Simulation summary

Ru2ZnAl3 (P4/mmm), (101) surface, 11.7 Å film by optB86b-vdW → vacuum work function 4.11 eV
tetragonal FeRhSe2 (P-4m2, no. 115), Te substitutional on Se (Te_Se), doped with 6.25% tellurium by rVV10 (remark: doubtful: the cells may be in different spin or electronic states, so their differences needn't come from the stated change) → net spin magnetization integrated over the cell 0.054 Bohr magnetons
tetragonal Cu4MnTe4 (I-42m, no. 121) by DFT-PBEsol (remark: without LO-TO splitting) → highest Γ-point phonon frequency 215 1/cm
Heusler AlCo2Zr by DFT (r2SCAN) → N(E) within ~0.2 eV of EF 0.326 states/eV per atom, average vF 4.345 10⁵ m/s, spin polarization P close to the Fermi level 96.73 %, maximum local spin moment 0.794 Bohr magnetons
tetragonal BeGeSb2 (I-42d, no. 122) by HISS → electron effective mass 0.26 m_0
monoclinic KRbSe5 (Cm, no. 8), (010) face, 12.6 Å thick by hybrid DFT (HSE06) → calculated min. direct gap 1.622 eV
monoclinic Au2ClCs4H (P2/m, no. 10), neutral Cl interstitial (Cl_i), cell size N_atoms = 32 by hybrid DFT (HSE06) → calculated largest energy gap near the Fermi level 1.339 eV, calculated occupied-unoccupied gap 0.000 eV
Pd4As (P-421c) by hybrid DFT (HSE06) → N(E) within ~0.2 eV of EF 0.437 states/eV per atom